compound; symmetry; method; calculated energy band gap [eV]
Co₂PtNiSi₄; Amm2; LDA; 0.00